Relaxed structures from a DFT study of these cases:
- Al on Si's site with added H near the interface of nitrided SiO2 on the polar faces of 4H-SiC
- Al on Si's site near the interface of nitrided SiO2 on the polar faces of 4H-SiC

They can include metastable forms and reference structures, such as a clean host or a free molecule. Learned potentials proposed many of the starting structures, and made any amorphous part.

A periodic cell (AlC83H4N13O62Si121), relaxed in r2SCAN:
284
Lattice="11.0972 0 0 -0.4268 11.089 0 -0.4669 -0.38 26.8402" pbc="T T T"
C 7.995 0.698 0.531
C 2.024 2.059 0.724
C 3.285 7.284 0.699
C 0.209 7.95 0.69
C 10.129 2.939 0.8
C 6.339 6.517 0.758
N 5.004 1.38 0.921
C 1.214 5.059 0.871
N 8.374 8.787 0.887
N 5.404 9.568 0.867
N 2.448 10.253 0.947
N 10.544 10.972 0.901
N 7.094 3.611 0.968
N 4.19 4.287 0.975
N 9.25 5.826 1.006
Si 9.729 1.135 1.312
Si 6.683 1.904 1.342
Si 5.025 7.855 1.284
Si 1.993 8.553 1.334
Si 10.045 9.29 1.3
Si 7.104 10.009 1.254
Si 1.575 0.325 1.371
Si 3.757 2.59 1.367
Si 0.762 3.334 1.433
Si 8.775 4.138 1.432
Si 5.84 4.779 1.438
Si 2.942 5.515 1.436
Si 8.048 7.078 1.406
Si 4.137 10.761 1.365
Si -0.159 6.252 1.472
C 9.68 1.138 3.216
C 6.708 1.86 3.237
C 4.989 7.778 3.2
C 1.989 8.501 3.231
C 10.122 9.244 3.212
C 7.126 10.034 3.184
C 1.574 0.382 3.256
C 3.709 2.595 3.262
C 0.741 3.338 3.298
C 8.828 4.092 3.299
C 5.852 4.833 3.302
C 2.878 5.567 3.3
C -0.123 6.292 3.321
C 7.977 7.062 3.279
C 4.138 10.739 3.251
Si 8.833 10.492 3.849
Si 6.272 0.146 3.879
Si 3.283 0.874 3.896
Si 0.295 1.609 3.891
Si 8.402 2.358 3.891
Si 5.424 3.093 3.899
Si 2.45 3.833 3.918
Si 10.542 4.567 3.926
Si 7.553 5.333 3.922
Si 4.58 6.068 3.908
Si 1.587 6.792 3.912
Si 9.686 7.544 3.908
Si 6.695 8.303 3.86
Si 3.706 9.012 3.867
Si 0.717 9.743 3.878
C 6.267 0.147 5.782
C 3.282 0.881 5.789
C 0.292 1.615 5.782
C 8.404 2.359 5.785
C 5.426 3.1 5.787
C 2.441 3.841 5.8
C 10.541 4.579 5.804
C 7.551 5.332 5.801
C 4.574 6.072 5.794
C 1.581 6.8 5.801
C 9.682 7.547 5.793
C 6.688 8.292 5.769
C 3.703 9.013 5.774
C 0.719 9.744 5.775
C 8.829 10.488 5.756
Si 1.574 0.378 6.405
Si 9.681 1.118 6.398
Si 6.698 1.868 6.42
Si 3.721 2.607 6.413
Si 0.727 3.344 6.41
Si 8.825 4.093 6.409
Si 5.846 4.832 6.418
Si 2.869 5.572 6.415
Si -0.136 6.315 6.414
Si 7.972 7.059 6.415
Si 4.987 7.794 6.417
Si 1.999 8.523 6.426
Si 10.11 9.267 6.416
Si 7.12 10.009 6.405
Si 4.132 10.739 6.415
C 1.574 0.377 8.286
C 9.678 1.117 8.277
C 6.693 1.875 8.313
C 3.725 2.614 8.292
C 0.724 3.352 8.289
C 8.816 4.102 8.283
C 5.839 4.833 8.307
C 2.869 5.575 8.293
C -0.142 6.325 8.29
C 7.973 7.057 8.305
C 4.983 7.792 8.309
C 1.995 8.526 8.323
C 10.109 9.273 8.31
C 7.114 10.011 8.299
C 4.125 10.739 8.314
Si -0.128 -0.091 8.946
Si 7.975 0.643 8.94
Si 4.984 1.374 8.95
Si 2.023 2.095 8.889
Si 10.082 2.851 8.871
Si 7.119 3.607 8.939
Si 4.135 4.339 8.942
Si 1.152 5.111 8.889
Si 9.259 5.82 8.934
Si 6.266 6.559 8.934
Si 8.397 8.786 8.937
Si 5.408 9.513 8.946
Si 3.275 7.296 8.955
Si 0.284 8.039 8.966
Si 2.417 10.247 8.971
C 2.03 2.095 10.742
C 10.07 2.854 10.72
C 1.152 5.13 10.75
C -0.124 -0.078 10.846
C 7.971 0.654 10.839
C 7.122 3.617 10.843
C 9.262 5.82 10.838
C 6.268 6.56 10.829
C 8.389 8.796 10.82
C 5.397 9.507 10.847
C 4.975 1.372 10.854
C 4.138 4.343 10.853
C 3.267 7.29 10.859
C 0.27 8.04 10.877
C 2.406 10.244 10.888
Si 0.718 3.357 11.151
Si 9.697 1.159 11.448
Si 8.856 4.084 11.444
Si 7.981 7.069 11.437
Si 1.576 0.427 11.527
Si 6.681 1.89 11.455
Si 3.687 2.615 11.463
Si 5.849 4.847 11.466
Si 2.834 5.56 11.469
Si -0.131 6.303 11.497
Si 4.979 7.772 11.458
Si 1.972 8.513 11.542
Si 10.088 9.298 11.495
Si 7.103 10.018 11.46
Si 4.114 10.728 11.498
C 0.71 3.377 12.873
C 9.707 1.194 13.348
C 6.658 1.918 13.33
C 7.984 7.068 13.306
C 10.013 9.312 13.349
C 7.074 10.041 13.349
C 1.597 0.532 13.447
C 3.687 2.641 13.371
C 8.883 4.074 13.366
C 5.884 4.868 13.429
C 2.817 5.512 13.423
C 4.984 7.744 13.367
C 1.994 8.457 13.429
C 4.104 10.703 13.421
C -0.146 6.278 13.46
Si 0.352 1.869 13.885
Si 8.395 2.381 13.937
Si 2.195 3.747 13.888
Si -0.386 4.413 13.91
Si 7.656 5.357 13.93
Si 4.532 6.024 13.928
Si 6.227 0.185 13.962
Si 3.299 0.922 14.007
Si 5.388 3.167 13.984
Si 9.659 7.627 13.96
Si 6.699 8.287 13.956
Si 3.673 8.937 13.977
Si 8.788 10.56 13.955
Si 1.548 6.756 14.073
Al 0.663 9.822 14.131
C 0.726 3.321 15.193
H 6.677 8.259 15.44
O 8.367 2.232 15.582
O 7.909 5.465 15.553
O 3.707 8.555 15.613
O 8.486 10.75 15.588
N 6.274 0.484 15.704
O 3.607 1.023 15.653
N 9.512 7.772 15.689
N 5.277 3.222 15.758
O 4.342 5.934 15.906
N 1.715 6.567 15.876
N 0.326 9.831 15.933
Si 7.907 0.789 16.203
Si 5.034 1.53 16.287
H 0.72 3.296 16.283
Si 8.977 6.32 16.419
Si 3.195 7.246 16.397
H 0.869 10.454 16.517
O 10.346 5.453 16.69
Si 4.919 4.525 16.827
Si 10.407 8.798 16.775
Si 0.596 6.247 17.182
O 6.042 5.229 17.75
O 0.148 7.716 17.699
O 7.942 0.886 17.784
O 8.239 6.717 17.772
O 4.996 1.582 17.907
O 3.834 3.915 17.9
O 3.135 7.608 17.952
O 9.525 9.435 18.009
Si 6.887 6.366 18.549
O 1.102 5.571 18.598
O 0.359 0.338 18.739
O 6.012 7.722 18.687
O 2.58 1.699 18.83
Si 3.968 2.516 18.762
O 2.132 10.049 18.854
Si 2.655 8.546 19.217
Si 1.858 0.359 19.348
Si 7.671 0.437 19.296
Si 9.962 10.315 19.276
O 6.108 10.362 19.366
Si 5.621 8.862 19.775
O 9.079 -0.082 19.863
O 7.419 5.811 19.959
Si 0.684 6.299 20.023
O 1.541 7.707 20.044
O 4.026 8.807 20.034
O 7.373 1.784 20.131
O 10.139 6.214 20.126
O 4.519 2.766 20.245
O -0.44 9.625 20.611
Si 8.797 5.535 20.772
O 8.905 3.91 20.898
O 1.708 0.426 20.973
O 6.335 8.431 21.149
Si 7.882 2.731 21.353
O 1.171 5.593 21.406
Si 5.086 2.597 21.75
Si 0.261 10.527 21.791
O 6.494 3.393 21.893
O 5.426 1.061 22.152
O 8.573 6.172 22.229
O 7.696 10.39 22.179
O 8.613 1.846 22.498
Si 6.674 9.199 22.518
O 10.615 0.181 22.624
O 3.948 3.093 22.766
O 1.195 9.792 22.89
Si 9.05 0.357 22.968
Si 1.281 5.76 23.009
O 5.342 9.794 23.199
O 2.337 6.905 23.443
Si 5.284 0.203 23.518
Si 7.732 6.604 23.519
O 7.347 8.16 23.511
O 1.818 4.361 23.588
O 6.402 5.693 23.667
O -0.11 6.123 23.733
O 3.719 0.156 23.85
Si 3.176 3.647 24.061
Si 2.027 10.31 24.191
O 8.72 0.046 24.547
O 6.177 0.815 24.748
O 4.585 7.299 24.675
O 4.21 4.66 24.782
Si 5.299 5.849 24.829
O 8.633 6.502 24.834
Si 2.989 7.493 24.796
O 2.577 9.026 24.979
O 1.515 0.115 25.145
O 2.656 2.508 25.082
Si 10.131 6.04 25.107
O -0.051 2.141 25.21
O 8.272 2.371 25.343
Si 7.64 0.85 25.486
O 10.004 4.456 25.463
Si 1.423 1.638 25.695
Si 9.74 2.902 25.824
O 2.539 6.661 26.122
O -0.282 7.144 26.118
O 6.129 5.867 26.207
H 0.795 4.684 26.622

A periodic cell (AlC83H4N13O62Si121), relaxed in r2SCAN:
284
Lattice="11.0972 0 0 -0.4268 11.089 0 -0.4669 -0.38 26.8402" pbc="T T T"
C 7.986 0.702 0.546
C 2.025 2.059 0.719
C 3.285 7.288 0.696
C 0.208 7.949 0.688
C 10.128 2.94 0.799
C 6.339 6.516 0.758
N 5.004 1.379 0.925
C 1.214 5.059 0.866
N 8.374 8.787 0.888
N 5.404 9.567 0.868
N 2.449 10.251 0.943
N 10.543 10.972 0.9
N 7.093 3.609 0.971
N 4.192 4.285 0.974
N 9.249 5.825 1.006
Si 9.728 1.136 1.312
Si 5.026 7.854 1.283
Si 1.993 8.552 1.333
Si 10.045 9.29 1.298
Si 7.103 10.008 1.257
Si 1.575 0.325 1.365
Si 6.68 1.904 1.353
Si 3.757 2.59 1.365
Si 0.762 3.333 1.429
Si 8.775 4.137 1.433
Si 5.841 4.778 1.438
Si 2.943 5.516 1.43
Si 8.048 7.077 1.405
Si 4.138 10.759 1.364
Si -0.159 6.251 1.468
C 9.682 1.135 3.215
C 6.709 1.858 3.243
C 4.992 7.775 3.2
C 1.991 8.498 3.23
C 10.124 9.241 3.211
C 7.128 10.031 3.186
C 1.577 0.379 3.253
C 3.712 2.593 3.261
C 0.744 3.336 3.295
C 8.83 4.09 3.299
C 5.854 4.83 3.303
C 2.881 5.565 3.296
C -0.121 6.289 3.318
C 7.979 7.058 3.279
C 4.141 10.735 3.251
Si 8.836 10.488 3.848
Si 6.275 0.142 3.88
Si 3.286 0.871 3.894
Si 0.299 1.606 3.888
Si 8.406 2.355 3.891
Si 5.426 3.091 3.9
Si 2.452 3.83 3.915
Si 10.546 4.563 3.924
Si 7.556 5.33 3.923
Si 4.582 6.065 3.907
Si 1.59 6.788 3.91
Si 9.689 7.54 3.907
Si 6.698 8.299 3.861
Si 3.709 9.008 3.866
Si 0.721 9.74 3.876
C 6.274 0.141 5.781
C 3.289 0.876 5.788
C 0.299 1.61 5.779
C 8.411 2.354 5.784
C 5.431 3.096 5.789
C 2.446 3.837 5.797
C 10.547 4.572 5.802
C 7.556 5.327 5.803
C 4.579 6.066 5.794
C 1.586 6.793 5.8
C 9.687 7.54 5.793
C 6.694 8.285 5.77
C 3.71 9.006 5.774
C 0.726 9.738 5.774
C 8.835 10.483 5.755
Si 1.58 0.373 6.401
Si 9.688 1.113 6.395
Si 6.706 1.863 6.416
Si 3.727 2.603 6.41
Si 0.734 3.339 6.408
Si 8.832 4.087 6.408
Si 5.851 4.827 6.422
Si 2.875 5.566 6.415
Si -0.13 6.308 6.412
Si 7.977 7.052 6.418
Si 4.994 7.787 6.417
Si 2.006 8.516 6.424
Si 10.116 9.261 6.413
Si 7.127 10.002 6.405
Si 4.139 10.732 6.413
C 1.583 0.37 8.282
C 9.688 1.109 8.274
C 6.705 1.867 8.307
C 3.733 2.608 8.289
C 0.734 3.344 8.288
C 8.826 4.094 8.281
C 5.847 4.827 8.313
C 2.878 5.566 8.294
C -0.135 6.315 8.289
C 7.979 7.048 8.311
C 4.993 7.782 8.309
C 2.005 8.515 8.322
C 10.117 9.264 8.306
C 7.125 9.999 8.3
C 4.138 10.731 8.312
Si -0.119 -0.102 8.938
Si 7.986 0.633 8.934
Si 4.996 1.371 8.937
Si 2.032 2.087 8.886
Si 10.093 2.843 8.868
Si 7.131 3.599 8.937
Si 4.143 4.332 8.948
Si 1.163 5.104 8.891
Si 9.267 5.812 8.936
Si 6.271 6.553 8.948
Si 8.409 8.776 8.94
Si 5.419 9.498 8.946
Si 3.289 7.284 8.958
Si 0.291 8.028 8.959
Si 2.426 10.238 8.959
C 2.043 2.083 10.745
C 10.086 2.844 10.718
C -0.114 -0.092 10.841
C 7.986 0.639 10.834
C 4.992 1.372 10.837
C 7.138 3.605 10.835
C 1.165 5.12 10.75
C 9.27 5.809 10.84
C 6.272 6.553 10.85
C 8.406 8.783 10.827
C 5.412 9.488 10.85
C 4.148 4.334 10.862
C 3.283 7.274 10.86
C 0.278 8.027 10.866
C 2.419 10.233 10.872
Si 0.732 3.35 11.152
Si 9.711 1.15 11.439
Si 6.702 1.88 11.441
Si 8.868 4.073 11.443
Si 7.989 7.057 11.449
Si 1.583 0.408 11.505
Si 3.703 2.609 11.455
Si 5.866 4.831 11.483
Si 2.844 5.55 11.494
Si -0.121 6.291 11.497
Si 4.98 7.758 11.507
Si 1.985 8.492 11.514
Si 10.108 9.284 11.496
Si 7.119 10.003 11.457
Si 4.137 10.727 11.451
C 0.73 3.365 12.876
C 9.727 1.179 13.339
C 6.689 1.894 13.318
C 7.993 7.059 13.318
C 7.095 10.022 13.348
C 3.707 2.631 13.398
C 8.902 4.06 13.366
C 5.906 4.842 13.404
C 2.829 5.5 13.437
C 2.011 8.439 13.373
C 10.04 9.303 13.367
C 4.134 10.723 13.353
C 1.599 0.507 13.452
C -0.129 6.271 13.452
C 4.973 7.736 13.451
Si 6.259 0.169 13.934
Si 3.313 0.904 13.88
Si 0.364 1.868 13.883
Si 8.419 2.365 13.931
Si 2.206 3.756 13.898
Si -0.373 4.411 13.906
Si 7.665 5.34 13.934
Si 3.661 8.985 13.94
Si 8.807 10.545 13.935
Si 5.436 3.142 13.979
Si 9.672 7.606 13.97
Si 6.705 8.271 13.987
Si 4.548 5.971 14.062
Si 1.576 6.748 14.082
Al 0.704 9.773 14.126
C 0.739 3.314 15.198
H 6.727 8.279 15.47
O 8.391 2.189 15.576
O 7.948 5.447 15.554
O 3.418 9.106 15.585
O 8.573 10.728 15.585
N 6.32 0.41 15.699
O 3.659 0.874 15.678
O 4.543 5.682 15.71
N 9.522 7.769 15.696
N 5.357 3.109 15.758
N 1.637 6.803 15.874
H 3.567 -0.071 15.958
N 0.739 9.464 15.993
Si 7.964 0.741 16.2
Si 5.182 1.509 16.337
H 0.723 3.284 16.287
Si 2.098 8.448 16.34
Si 9.001 6.309 16.438
O 10.369 5.421 16.699
Si 4.994 4.513 16.752
Si -0.619 8.756 16.767
Si 0.619 6.235 17.189
O 6.112 5.161 17.736
O 7.917 0.857 17.78
O 3.9 3.917 17.836
O 8.237 6.737 17.77
O 0.015 7.633 17.784
O 2.66 8.335 17.842
O 4.927 1.517 17.928
O 9.685 9.616 17.9
Si 6.884 6.338 18.537
O 1.171 5.617 18.615
O 5.969 7.669 18.695
O 0.29 0.59 18.809
Si 3.983 2.584 18.768
O 2.52 1.933 18.927
Si 9.996 10.438 19.246
Si 7.627 0.387 19.294
O 6.045 10.329 19.335
O 2.091 10.373 19.335
Si 2.496 8.804 19.365
Si 1.73 0.684 19.547
O 9.018 -0.191 19.833
Si 5.555 8.823 19.756
O 7.431 5.798 19.951
Si 0.687 6.348 20.025
O 3.967 8.765 20.026
O 7.38 1.743 20.135
O 10.145 6.194 20.125
O 1.45 7.804 20.107
O 4.594 2.801 20.232
O -0.384 9.782 20.583
Si 8.805 5.511 20.762
O 8.918 3.882 20.875
O 1.442 0.825 21.148
O 6.257 8.431 21.15
Si 7.899 2.706 21.346
O 1.192 5.625 21.394
Si 5.112 2.611 21.753
Si 0.212 10.662 21.835
O 6.528 3.386 21.905
O 5.428 1.068 22.154
O 8.572 6.134 22.226
O 7.61 10.406 22.172
O 8.624 1.827 22.5
Si 6.614 9.192 22.515
O 10.533 0.073 22.767
O 3.967 3.113 22.758
O 1.256 9.895 22.81
Si 8.973 0.326 23.006
Si 1.288 5.773 22.997
O 5.308 9.801 23.239
O 2.342 6.915 23.44
Si 5.278 0.228 23.532
Si 7.727 6.598 23.502
O 7.331 8.151 23.475
O 1.822 4.369 23.566
O 6.395 5.691 23.668
O -0.104 6.127 23.729
O 3.718 0.215 23.872
Si 3.176 3.657 24.049
Si 2.034 10.349 24.166
O 8.631 0.009 24.574
O 4.586 7.31 24.683
O 6.144 0.857 24.77
O 4.199 4.672 24.785
Si 5.294 5.855 24.83
O 8.633 6.52 24.818
Si 2.989 7.514 24.787
O 2.572 9.049 24.936
O 1.504 0.124 25.131
O 2.647 2.524 25.074
Si 10.127 6.046 25.096
O -0.057 2.15 25.208
O 8.268 2.365 25.346
Si 7.603 0.861 25.513
O 9.989 4.462 25.459
Si 1.42 1.646 25.686
Si 9.734 2.906 25.822
O 2.53 6.692 26.118
O -0.287 7.144 26.116
O 6.128 5.865 26.207
H 0.793 4.684 26.616

A periodic cell (AlC83H4N13O62Si121), relaxed in r2SCAN:
284
Lattice="11.0972 0 0 -0.4268 11.089 0 -0.4669 -0.38 26.8402" pbc="T T T"
C 7.993 0.705 0.546
C 2.033 2.061 0.72
C 3.293 7.289 0.695
C 0.216 7.951 0.688
C 10.137 2.941 0.799
C 6.347 6.518 0.756
N 5.013 1.38 0.925
C 1.223 5.06 0.866
N 8.382 8.789 0.888
N 5.413 9.569 0.867
N 2.458 10.253 0.944
N 10.551 10.974 0.9
N 7.103 3.611 0.972
N 4.201 4.287 0.974
N 9.258 5.826 1.007
Si 9.736 1.138 1.31
Si 5.035 7.856 1.28
Si 2.002 8.553 1.332
Si 10.054 9.291 1.297
Si 7.111 10.011 1.255
Si 1.584 0.326 1.365
Si 6.689 1.905 1.352
Si 3.765 2.591 1.363
Si 0.771 3.334 1.428
Si 8.784 4.138 1.432
Si 5.85 4.779 1.437
Si 2.952 5.517 1.428
Si 8.057 7.079 1.403
Si 4.147 10.761 1.363
Si -0.15 6.252 1.467
C 9.692 1.137 3.215
C 6.718 1.86 3.244
C 5.002 7.776 3.198
C 2.001 8.5 3.229
C 10.134 9.242 3.211
C 7.138 10.033 3.185
C 1.586 0.381 3.253
C 3.721 2.594 3.26
C 0.753 3.337 3.294
C 8.839 4.091 3.3
C 5.865 4.831 3.302
C 2.891 5.566 3.295
C -0.111 6.291 3.318
C 7.989 7.06 3.278
C 4.151 10.737 3.25
Si 8.846 10.49 3.847
Si 6.285 0.143 3.879
Si 3.295 0.872 3.893
Si 0.308 1.608 3.887
Si 8.415 2.356 3.891
Si 5.435 3.093 3.9
Si 2.462 3.831 3.912
Si 10.556 4.565 3.923
Si 7.565 5.332 3.921
Si 4.592 6.066 3.903
Si 1.599 6.79 3.907
Si 9.698 7.542 3.906
Si 6.709 8.301 3.858
Si 3.719 9.009 3.863
Si 0.73 9.741 3.875
C 6.285 0.142 5.782
C 3.299 0.876 5.787
C 0.309 1.611 5.779
C 8.421 2.356 5.785
C 5.441 3.098 5.789
C 2.456 3.836 5.794
C 10.558 4.574 5.803
C 7.567 5.33 5.803
C 4.591 6.067 5.79
C 1.597 6.795 5.797
C 9.698 7.542 5.793
C 6.707 8.288 5.767
C 3.721 9.008 5.772
C 0.736 9.74 5.774
C 8.845 10.485 5.755
Si 1.59 0.375 6.4
Si 9.699 1.114 6.396
Si 6.716 1.864 6.416
Si 3.737 2.603 6.41
Si 0.745 3.34 6.408
Si 8.842 4.089 6.407
Si 5.862 4.829 6.419
Si 2.886 5.564 6.407
Si -0.119 6.309 6.41
Si 7.989 7.055 6.417
Si 5.008 7.789 6.41
Si 2.017 8.517 6.42
Si 10.126 9.264 6.412
Si 7.138 10.003 6.405
Si 4.15 10.733 6.411
C 1.593 0.372 8.283
C 9.7 1.111 8.277
C 6.715 1.869 8.307
C 3.743 2.608 8.289
C 0.746 3.344 8.289
C 8.837 4.097 8.281
C 5.859 4.829 8.309
C 2.889 5.563 8.282
C -0.124 6.317 8.287
C 7.993 7.053 8.312
C 5.01 7.784 8.299
C 2.018 8.515 8.322
C 10.128 9.269 8.308
C 7.137 10.001 8.302
C 4.148 10.732 8.31
Si -0.107 -0.098 8.943
Si 7.995 0.636 8.935
Si 5.007 1.372 8.939
Si 2.044 2.087 8.89
Si 10.102 2.846 8.868
Si 7.141 3.6 8.937
Si 4.156 4.332 8.943
Si 1.175 5.105 8.886
Si 9.278 5.813 8.936
Si 6.286 6.554 8.945
Si 3.31 7.275 8.931
Si 8.422 8.78 8.945
Si 5.429 9.501 8.944
Si 0.298 8.03 8.953
Si 2.438 10.243 8.955
C 10.094 2.848 10.718
C 1.178 5.123 10.746
C 7.995 0.643 10.834
C 5.001 1.372 10.835
C 2.053 2.079 10.752
C 7.147 3.607 10.833
C 9.282 5.813 10.841
C 6.291 6.555 10.845
C 3.319 7.252 10.825
C 8.425 8.79 10.84
C 5.419 9.492 10.847
C -0.101 -0.084 10.852
C 4.161 4.333 10.852
C 0.293 8.031 10.868
C 2.43 10.23 10.875
Si 0.741 3.352 11.148
Si 9.715 1.157 11.443
Si 6.707 1.883 11.446
Si 8.874 4.076 11.445
Si 2.036 8.459 11.416
Si 1.594 0.409 11.525
Si 3.716 2.61 11.463
Si 5.876 4.833 11.482
Si 2.86 5.539 11.485
Si -0.111 6.29 11.496
Si 8.003 7.061 11.453
Si 5.001 7.759 11.495
Si 10.124 9.301 11.509
Si 7.123 10.009 11.457
Si 4.145 10.734 11.467
C 0.732 3.389 12.87
C 9.725 1.192 13.343
C 6.687 1.9 13.317
C 7.999 7.072 13.323
C 2.059 8.343 13.301
H 1.086 8.843 13.286
C 7.081 10.027 13.344
C 3.715 2.64 13.37
C 8.904 4.068 13.367
C 5.913 4.85 13.398
C 2.845 5.489 13.434
C 4.957 7.74 13.429
C 10.053 9.331 13.409
C 4.121 10.733 13.361
C 1.616 0.553 13.482
C -0.128 6.282 13.454
Si 0.359 1.908 13.884
Si 8.408 2.376 13.938
Si 2.226 3.744 13.887
Si -0.375 4.421 13.908
Si 7.663 5.345 13.934
Si 8.767 10.566 13.941
Si 6.243 0.179 13.952
Si 3.341 0.937 14.008
Si 5.434 3.15 13.995
Si 9.673 7.615 13.996
Si 6.694 8.279 13.982
Si 3.679 9.012 13.951
Si 4.559 5.971 14.067
Si 1.581 6.678 14.105
Al 0.502 10.087 14.39
C 0.745 3.337 15.193
H 6.707 8.281 15.464
O 3.639 0.998 15.638
O 8.388 2.201 15.58
O 7.938 5.444 15.554
O 3.418 8.979 15.563
O 8.552 10.747 15.588
N 6.299 0.42 15.697
O 4.553 5.691 15.71
N 9.517 7.754 15.72
N 5.384 3.119 15.758
N 1.61 6.792 15.884
N 0.722 9.445 16.07
Si 7.921 0.762 16.206
Si 5.063 1.481 16.3
H 0.733 3.298 16.282
Si 2.111 8.428 16.362
Si 8.988 6.287 16.451
Si 5.004 4.5 16.745
O 10.355 5.398 16.708
Si 10.453 8.714 16.826
Si 0.607 6.203 17.206
O 6.106 5.165 17.743
O 7.92 0.858 17.786
O 3.896 3.92 17.828
O 8.234 6.724 17.782
O 0.001 7.594 17.819
O 4.925 1.523 17.918
O 2.653 8.303 17.863
O 9.658 9.587 17.936
Si 6.875 6.334 18.549
O 1.169 5.589 18.626
Si 3.982 2.576 18.75
O 5.973 7.673 18.703
O 0.289 0.567 18.8
O 2.513 1.931 18.927
Si 7.618 0.397 19.296
O 6.046 10.33 19.348
Si 9.984 10.438 19.265
Si 2.496 8.793 19.382
O 2.082 10.356 19.352
Si 1.732 0.676 19.538
O 9.013 -0.168 19.847
Si 5.555 8.825 19.765
O 7.426 5.8 19.965
Si 0.688 6.332 20.035
O 3.968 8.758 20.039
O 7.367 1.75 20.14
O 10.146 6.182 20.134
O 1.45 7.788 20.12
O 4.583 2.801 20.224
O -0.398 9.778 20.6
Si 8.801 5.509 20.772
O 8.911 3.881 20.889
O 1.434 0.825 21.14
O 6.258 8.429 21.159
Si 7.886 2.708 21.353
O 1.193 5.607 21.403
Si 5.099 2.612 21.741
Si 0.211 10.667 21.839
O 6.515 3.389 21.908
O 5.42 1.071 22.153
O 8.577 6.141 22.234
O 7.619 10.4 22.179
O 8.61 1.826 22.507
Si 6.616 9.192 22.522
O 10.537 0.086 22.775
O 3.956 3.114 22.752
O 1.257 9.901 22.812
Si 8.974 0.329 23.008
Si 1.289 5.769 23.003
O 5.313 9.807 23.246
O 2.347 6.911 23.439
Si 5.28 0.234 23.533
Si 7.73 6.6 23.509
O 7.327 8.151 23.488
O 1.818 4.369 23.588
O 6.401 5.688 23.67
O -0.102 6.132 23.731
O 3.721 0.215 23.881
Si 3.179 3.654 24.05
Si 2.037 10.349 24.168
O 8.635 0.011 24.578
O 4.59 7.306 24.685
O 6.147 0.865 24.77
O 4.205 4.667 24.785
Si 5.298 5.851 24.829
O 8.635 6.521 24.825
Si 2.993 7.512 24.785
O 2.573 9.046 24.935
O 1.507 0.121 25.138
O 2.656 2.519 25.078
Si 10.131 6.048 25.098
O -0.049 2.151 25.21
O 8.274 2.369 25.349
Si 7.607 0.866 25.512
O 9.997 4.465 25.461
Si 1.426 1.645 25.687
Si 9.741 2.909 25.821
O 2.535 6.691 26.118
O -0.28 7.146 26.118
O 6.133 5.862 26.207
H 0.801 4.685 26.616
